{"formula": "amorphous HfO2 with 6.7 OH/nm²", "case": "reaction [C4H4N]* + HfCl4 → Cl* + [C4H4N]HfCl3 at a full inhibitor layer of pyrrole (bound by pyrrole + OH* → C4H4N* + H2O; 3.3 per nm²), A = 1.19 nm², P = 10 Pa", "xc": "transition-state theory on rev-vdW-DF2//r²SCAN+rVV10", "remark": "not checked against measurements; from a constrained structure, not a true saddle; in the adsorbed product the ligand only bridges to the surface; one patch of a glass that a learned potential made; other bonds change too; the products lie above the transition state; with estimated vibrations", "common logarithm of the rate coefficient for the reverse process (per second) at 250 °C": 8.3}
{"formula": "bare Mo(110)", "case": "reaction MoCl5 → MoCl4* + Cl* at a full inhibitor layer of diethyl sulfide (bound by Et2S → C2H5S* + C2H5*; 2.6 per nm²), less one molecule per cell,, 1.54 nm² cell, gas at 10 Pa", "xc": "transition-state theory on optB88-vdW//r²SCAN+rVV10", "remark": "not checked against measurements; an unconfirmed saddle; its electronic state is in doubt; the inhibitors move aside, over an unknown barrier; the reference layer relaxed to a lower form; with estimated vibrations", "common logarithm of the rate coefficient for the reverse process (per second) at 400 °C": 10.7}
{"formula": "clean (100) surface of TiN", "case": "reaction Ru(EtCp)2 → C14H17Ru* + H* (by C-H scission, on the surface's metal atoms; Ru(EtCp)2 = bis(ethylcyclopentadienyl)ruthenium) at a full inhibitor layer of acetylacetone (enol) (bound by Hacac → C5H7O2* + ½ H2; 3.4 per nm²), less one molecule per cell,, A = 1.78 nm², P = 10 Pa", "xc": "transition-state theory on optB88-vdW//r²SCAN+rVV10", "remark": "not checked against measurements; a product has no bond to the surface, and might desorb; its electronic state is in doubt; with estimated vibrations", "common logarithm of the rate coefficient for the reverse process (per second) at 250 °C": 9.4}
{"formula": "NH2/NH-terminated amorphous Si3N4 (4.3 NH2/nm², 4.3 NH/nm²)", "case": "reaction APTES → SiC9H23NO3* (in which the surface's N-Si bond parts; APTES = (3-aminopropyl)triethoxysilane), A = 1.16 nm², P = 10 Pa", "xc": "transition-state theory on rev-vdW-DF2//r²SCAN+rVV10", "remark": "this method missed its lab check on sticking probabilities; its edge-sharing tetrahedra may be unusually reactive; one patch of a glass that a learned potential made; other bonds change too; the slab has a lower form; with estimated vibrations", "common logarithm of the rate coefficient for the reverse process (per second) at 250 °C": -3.4}
{"formula": "clean Ru(0001)", "case": "reaction HfI4 → HfI3* + I* at a full inhibitor layer of butanal (bound by butanal → C4H7O* + ½ H2; 3.8 per nm²), less one molecule per cell,, A = 1.57 nm², P = 10 Pa", "xc": "transition-state theory on r²SCAN+rVV10", "remark": "not checked against measurements; from a constrained structure, not a true saddle; the inhibitors move aside, over an unknown barrier; with estimated vibrations", "common logarithm of the rate coefficient for the reverse process (per second) at 250 °C": 9.9, "log10 γ (γ = reaction probability per collision) at 250 °C": 0.0}
{"formula": "amorphous SiO2 with 4.1 OH/nm²", "case": "reaction O-H* + Hf(NMe2)4 → O-Hf(NMe2)3* + HNMe2 (Hf(NMe2)4 = tetrakis(dimethylamido)hafnium) at a full inhibitor layer of 2,2,6,6-tetramethyl-3,5-heptanedione (enol) (bound by Hthd + OH* → C11H19O2* + H2O; 1.4 per nm²), less one molecule per cell,, A = 1.45 nm², P = 10 Pa", "xc": "transition-state theory on rev-vdW-DF2//r²SCAN+rVV10", "remark": "not checked against measurements; from a constrained structure, not a true saddle; one patch of a glass that a learned potential made; other bonds change too; the slab has a lower form; with estimated vibrations", "common logarithm of the rate coefficient for the reverse process (per second) at 250 °C": -9.4}
{"formula": "clean W(110)", "case": "reaction Mo(NtBu)2(NMe2)2 → Mo(NtBu)2(NMe2)* + NMe2* (Mo(NtBu)2(NMe2)2 = bis(tert-butylimido)bis(dimethylamido)molybdenum) at a full inhibitor layer of bis(dimethylamino)dimethylsilane (bound by SiMe2(NMe2)2 → SiC4H12N* + C2H6N*; 1.3 per nm²), A = 1.48 nm², P = 10 Pa", "xc": "transition-state theory on rev-vdW-DF2//r²SCAN+rVV10", "remark": "not checked against measurements; a product has no bond to the surface, and might desorb; the inhibitors move aside, over an unknown barrier; with estimated vibrations", "common logarithm of the rate coefficient for the reverse process (per second) at 250 °C": -9.5}
{"formula": "clean Cu(111)", "case": "reaction HfCp(NMe2)3 → C11H22HfN3* + H* (by C-H scission; HfCp(NMe2)3 = (cyclopentadienyl)tris(dimethylamido)hafnium) at a full inhibitor layer of 3-hexyne (bound by hexyne → C6H9* + ½ H2; 2.7 per nm²), A = 1.48 nm², P = 10 Pa", "xc": "transition-state theory on optB88-vdW//r²SCAN+rVV10", "remark": "not checked against measurements; a product has no bond to the surface, and might desorb; an unconfirmed saddle; the inhibitors move aside, over an unknown barrier; with estimated vibrations", "common logarithm of the rate coefficient for the reverse process (per second) at 250 °C": 10.6}
{"formula": "amorphous Al2O3 with 7.2 OH per nm²", "case": "reaction [C2H3O2]* + WCl5 → Cl* + [C2H3O2]WCl4* at a full inhibitor layer of acetic acid (bound by AcOH + OH* → C2H3O2* + H2O; 5.4 per nm²), 1.11 nm² cell, gas at 10 Pa", "xc": "transition-state theory on optB88-vdW//r²SCAN+rVV10", "remark": "not checked against measurements; from a constrained structure, not a true saddle; one patch of a glass that a learned potential made; other bonds change too; the reference layer relaxed to a lower form; the slab has a lower form; with estimated vibrations", "common logarithm of the rate coefficient for the reverse process (per second) at 400 °C": 3.5}
{"formula": "amorphous Ta2O5 with 4.7 OH/nm²", "case": "reaction O-H* + Hf(NMe2)4 → O-Hf(NMe2)3* + HNMe2 (Hf(NMe2)4 = tetrakis(dimethylamido)hafnium) at a full inhibitor layer of acetylacetone (enol) (bound by Hacac + OH* → C5H7O2* + H2O; 3.1 per nm²), less one molecule per cell,, A = 1.27 nm², P = 10 Pa", "xc": "transition-state theory on rev-vdW-DF2//r²SCAN+rVV10", "remark": "not checked against measurements; one patch of a glass that a learned potential made; other bonds change too; the slab has a lower form; with estimated vibrations", "common logarithm of the rate coefficient for the reverse process (per second) at 250 °C": 8.4, "log10 γ (γ = reaction probability per collision) at 250 °C": 0.0}
{"formula": "amorphous WO3 with 4.1 OH per nm² (a model of tungsten's native oxide)", "case": "reaction [C4H12NSi]H* + Hf(NMe2)4 → [C4H12NSi]Hf(NMe2)3* + HNMe2 (Hf(NMe2)4 = tetrakis(dimethylamido)hafnium) at a full inhibitor layer of bis(dimethylamino)dimethylsilane (bound by SiMe2(NMe2)2 + 2 H* → SiC4H13N* + C2H7N; 2.0 per nm²), 1.46 nm² cell, gas at 10 Pa", "xc": "transition-state theory on HSE06-D3(BJ)//r²SCAN+rVV10", "remark": "not checked against measurements; a structure isn't fully relaxed; from a constrained structure, not a true saddle; one patch of a glass that a learned potential made; other bonds change too; the reference layer relaxed to a lower form; with estimated vibrations", "common logarithm of the rate coefficient for the reverse process (per second) at 250 °C": -6.3, "log10 γ (γ = reaction probability per collision) at 250 °C": -19.1}
{"formula": "Si(100)-(2×1):H with one H per dimer atom", "case": "reaction Si-H* + MoOF4 → Si-F* + MoHOF3, A = 1.18 nm², P = 10 Pa", "xc": "transition-state theory on optB88-vdW//r²SCAN+rVV10", "remark": "r2SCAN+rVV10 missed its lab check on sticking probabilities", "common logarithm of the rate coefficient for the reverse process (per second) at 250 °C": 6.9, "log10 γ (γ = reaction probability per collision) at 250 °C": -7.1}
{"formula": "bare TiSi2 (C54) (001)", "case": "reaction MoO2Br2 → MoO2* + Br* + Br* (in which further bonds part too), A = 1.57 nm², P = 10 Pa", "xc": "transition-state theory on rev-vdW-DF2//r²SCAN+rVV10", "remark": "this method missed its lab check on sticking probabilities; a lower path may exist; its electronic state is in doubt; other bonds change too; the slab has a lower form", "common logarithm of the rate coefficient for the reverse process (per second) at 250 °C": 5.9, "log10 γ (γ = reaction probability per collision) at 250 °C": 0.0}
{"formula": "wurtzite CoO(0001) with 5.7 bridging OH per nm² (a model of cobalt's native oxide)", "case": "reaction O-H* + Mo(NMe2)4 → O-Mo(NMe2)3* + HNMe2 (Mo(NMe2)4 = tetrakis(dimethylamido)molybdenum), 1.40 nm² cell, gas at 10 Pa", "xc": "transition-state theory on rev-vdW-DF2//r²SCAN+rVV10", "remark": "this method missed its lab check on sticking probabilities; a spin crossing wasn't calculated; this method nearly closes the oxide's gap", "common logarithm of the rate coefficient for the reverse process (per second) at 250 °C": 4.7, "log10 γ (γ = reaction probability per collision) at 250 °C": 0.0}